Calculated properties

r²SCAN-D4//PBE0-D3(BJ) run on gas-phase reaction Hf(CH2Ph)Cl3 → HfCl3 + CH2Ph (remark: not checked against measurements) finished: bond dissociation enthalpy at 298 K = 261.0 kJ/mol
r2SCAN run on InGaZnO₄ in the amorphous phase, O atom (bonded to 1 In and 2 Ga; 3.86 Å from the defect) at an O vacancy holding one H (charge -1; as H on metal; the missing O was bonded to 3 In and 1 Ga; nearest metals In at 2.1 Å, In at 2.3 Å, Ga at 2.4 Å, In at 2.6 Å and Ga at 3.7 Å) (remark: such values missed their lab check; a learned potential made the glass; metals trap two of the electrons, and in HSE06 such forms are almost never as stable as charge +1) finished: quadrupole coupling C_Q of ¹⁷O = 5.32 MHz, field-gradient asymmetry η = 0.33
HSE06 run on ferroelectric LN in R3c, No. 161, substitutional Al on the Nb site (Al(Nb)) (remark: this charge state isn't settled) finished: distance from the Al atom to its nearest neighbour, O (charge -2) = 1.88 Å, displacement of the Al atom from the lattice site (charge -2) = 0.05 Å
ωB97M-V with measured sublimation enthalpies and rev-vdW-DF2's formation energy of the solid run on net ALD reaction TaI₅(g) + 13/2 SiH₃Cl(g) → TaSi₂(s) + 13/2 H₂(g) + 13/4 SiH₂Cl₂(g) + 5/4 SiI₄(g) (remark: this method missed its lab check) finished: reaction enthalpy at 298 K = -2.77 eV
PBEsol run on the Si adatom on Si-terminated A15 Mo3Si(110), ideal cut, lowest-energy termination (remark: the same calculation in r2SCAN missed its lab check on pure metals' adatoms) finished: migration barrier (along [001]) = 0.45 eV, activation energy of diffusion, formation plus migration (along [001], stoichiometric crystal at 300 °C) = 0.86 eV, migration barrier (across [001]) = 1.25 eV, activation energy of diffusion, formation plus migration (across [001], stoichiometric crystal at 300 °C) = 1.67 eV
optB88-vdW//rev-vdW-DF2 run on elementary step Al(CH₃)₂F* → Al(CH₃)₂* + F* on the Al-terminated (110) surface of γ-TiAl (remark: this method puts whole depositions too far uphill) finished: reaction energy (each species adsorbed separately) = 0.58 eV
r²SCAN ΔSCF on r²SCAN+rVV10 geometries run on clean InP(110), O atom (bonded to P and In of the surface; one of 2 alike) of reacted O3 (split into 3 × O (on In and P)), adsorption density 0.68 nm⁻² (remark: its lab check passed, but had no case like this; other products may be lower) finished: core-level O 1s binding energy (from the vacuum level of the adsorbate-free surface, calibrated to one measured line) = 535.58 eV
ωB97M-V//ωB97X-D3(BJ) run on gas-phase dissociation TiEtCl2⁻ (rearranged) → TiCl2 + C2H5⁻ (remark: not checked against measurements) finished: dissociation energy at 0 K = 4.07 eV
r²SCAN-D4//rev-vdW-DF2 run on the sublimation 2 Sn(Me)3(OH)(s) → Sn2C6H20O2(g), chain structure, space group P21, an ordered model of a disordered crystal (remark: the same calculation in rev-vdW-DF2 missed its lab check on differences between like compounds) finished: static sublimation energy (no vibrations) = 163.5 kJ/mol, sublimation enthalpy at 298 K = 155.5 kJ/mol
rev-vdW-DF2//r²SCAN+rVV10 run on (111) surface of silicon with one H atop every top-layer Si atom, etch step (*Si)SiBr3 → *SiBr + SiBr2(g) (SiBr2 leaving), 1.15 nm² slab cell (remark: not checked against measurements) finished: reaction energy (to the adsorbed products, before desorption) = 1.18 eV
HISS run on O vacancy near an interface of the HfO₂/SiO₂/Si(001) stack, 0.2 Å into the Si from interface 4, the lower (001) face of Si against SiO2, at a site bonded to 2 Si, Fermi level at the VBM of Si, against O2 molecules (remark: one site in one model; not checked against measurements) finished: formation energy (charge 0) = 4.88 eV, formation energy (charge -1) = 7.85 eV, formation energy (charge -2) = 9.53 eV
RPBE//rev-vdW-DF2 run on elementary step ScHBr₂* → ScBr₂* + H* at the Al/Sc-terminated (111) surface of Al₃Sc (remark: this method puts whole depositions too far uphill) finished: reaction energy (each species adsorbed separately) = -0.14 eV
ωB97M-V//r²SCAN+rVV10 run on GaF₃ (01-12) with one GaF₃ unit added, reaction Ga(acac)* + 2 F* → GaF2(acac)(g) at the added Ga atom (originally bonded to 6 F), 2.01 nm² slab cell (remark: not checked against measurements) finished: desorption energy of the etch product = 2.67 eV
scalar-relativistic Hartree-Fock run on free pair of neutral sodium and osmium atoms, lowest potential curve found, separated-atom asymptote set to zero (remark: not checked against measurements; lacks spin-orbit coupling, which matters here) finished: interaction energy (0.9 Å apart) = 154.0 eV, interaction energy (1 Å apart) = 100.5 eV, interaction energy (1.1 Å apart) = 66.22 eV, interaction energy (1.2 Å apart) = 43.81 eV, interaction energy (1.3 Å apart) = 29.09 eV, interaction energy (1.4 Å apart) = 19.79 eV
r²SCAN+rVV10 run on a 5-atom Ir cluster on bare WC(0001), ending in W, lowest heaped or upright form finished: shortest Ir-Ir distance within the cluster = 2.52 Å, shortest distance to a surface W atom = 2.43 Å, net Bader charge on the cluster = -2.74 e, net Hirshfeld spin moment on the cluster = 1.3 μB, adhesion energy against the free cluster frozen in this shape (positive if bound) = 20.97 eV
RPBE run on lone rhodium adatom at an A step on Rh(111) whose edge has bismuth in every second site (remark: the adatom is metastable, as it's lower once it enters or rearranges the surface; the added element's arrangement is assumed) finished: energy at the step's foot relative to the terrace = -0.810 eV
rev-vdW-DF2 run on the reaction Mo(CH3)F5* + H* → MoF5* + CH4* on Mo(321) (remark: this method puts whole depositions too far uphill) finished: reaction energy (each species adsorbed separately) = -0.73 eV
r²SCAN + Kubo-Greenwood on PBEsol geometries run on copper dialuminide in I4/mcm, No. 140, Al lattice sites left vacant at random, c = 11.9/100 per lattice site, or 18% relative to Al sites only, static ions, directional average (remark: not checked against measurements; the lattice partly rebuilt itself on relaxing; a cell changed shape, which a film might not allow) finished: residual resistivity = 43.0 μΩ cm, residual resistivity per defect concentration = 3.6 μΩ cm per % of sites
B2GP-PLYP-D3(BJ)//ωB97X-D3(BJ) run on the gas-phase dissociative ionization e⁻ + SnS2 → SnS⁺ + S + 2 e⁻ (remark: not checked against measurements) finished: thermochemical threshold energy at 0 K = 11.46 eV
HSE06 + Boltzmann transport with a constant mean free path run on Zr5Pb3Sn in P63/mcm, r2SCAN structure (remark: not checked against measurements) finished: transverse orbital magnetoresistance Δρ/ρ (averaged over three axes, with field times mean free path at 100 T nm) = 4.4 %, transverse orbital magnetoresistance Δρ/ρ (averaged over three axes, with field times mean free path at 1000 T nm) = 84 %, longitudinal orbital magnetoresistance Δρ/ρ (averaged over three axes, with field times mean free path at 100 T nm) = 1.8 %, longitudinal orbital magnetoresistance Δρ/ρ (averaged over three axes, with field times mean free path at 1000 T nm) = 24 %
r²SCAN+rVV10 run on Pt_3 cluster adsorbed on Pt(111), best structure from the search, no reaction with the substrate (remark: this method missed its lab check; the program warned about an electronic state) finished: binding energy per atom against isolated adatoms (positive if bound) = 0.35 eV, energy to detach one atom as an isolated adatom = 0.74 eV, energy per atom relative to the bulk metal = 0.91 eV, binding energy per atom against free atoms (positive if bound) = 5.19 eV
r²SCAN+rVV10 run on w-ZnO:Mg with Mg at 33.3% of cation sites, (0001) film, -3% epitaxial strain, one Zn₃₂Mg₁₆O₄₈ SQS supercell, single-domain state (remark: not checked against measurements) finished: elastic constant C11 = 218 GPa, elastic constant C12 = 136 GPa, elastic constant C13 = 119 GPa, elastic constant C33 = 267 GPa, elastic constant C44 = 33 GPa
rev-vdW-DF2 run on CH₃C(CH)N* dissociation to CH₂C(CH)N* + H* over the hexagonal MoSi₂(10-11) surface with Si termination (remark: this method missed its lab check) finished: activation barrier from the adsorbed reactant = 0.97 eV
HSE06 ΔSCF on r²SCAN geometries run on a-In–Ga–Zn–O with cation ratio In:Ga:Zn = 5:1:6, O atom (neighbours Zn at 1.97 Å (which has 4 O), Zn at 2.04 Å (4 O), In at 2.13 Å (4 O), In at 2.27 Å (6 O); 2.62 Å from the defect) at an O vacancy holding one H (charge +1; as H on metal; the missing O was bonded to 1 In, 1 Ga and 1 Zn; nearest metals Ga at 1.8 Å, In at 2.0 Å, Zn at 2.8 Å, In at 3.4 Å and Zn at 3.7 Å) (remark: not checked against measurements; a learned potential made the glass; without the cell's charged background, about 0.2 eV higher per unit of positive charge) finished: core-level O 1s binding-energy shift (relative to its element's mean in the defect-free film) = 0.21 eV